optB86b-vdW on r2SCAN geometries run on Ta4N3 (I4/mmm), migration of the platinum interstitial, vacancy-ordered rock-salt structure (remark: not checked against measurements; a lower path may be missing) finished: Em in the (001) plane = 4.12 eV, upper bound on the barrier to 3D long-range migration, Em = 4.51 eV, transition-state solution energy of Pt, highest saddle, vs. elemental bulk Pt = 8.52 eV
r²SCAN run on Nb4N3 (I4/mmm), silicon diffusion by exchange with a vacancy, substitutional on the Nb site, paired with V_Nb (remark: not checked against measurements; activation energies built on it missed their lab check) finished: Em in the (001) plane = 3.62 eV, upper bound on the barrier to 3D long-range migration, Em = 3.96 eV, maximum saddle-point energy of the dopant-moving jumps, with the lowest dopant–vacancy pair as zero = 2.15 eV
RPBE run on diffusion of the pair of substitutional As and a vacancy on Si sites in bulk C11b WSi2 (remark: not checked against measurements) finished: migration energy barrier = 0.91 eV
RPBE on r2SCAN geometries run on NbB2 (P6/mmm), migration of the rhenium interstitial (remark: not checked against measurements) finished: Em in the (001) plane = 2.93 eV, upper bound on the barrier to 3D long-range migration, Em = 3.50 eV, transition-state solution energy of Re, highest saddle, vs. elemental bulk Re = 11.29 eV, energy of the true interstitial relative to the lowest-energy configuration, in which it occupies a host site = 2.85 eV, direct interstitial hopping barrier (no intermediate substitutional configuration) = 0.32 eV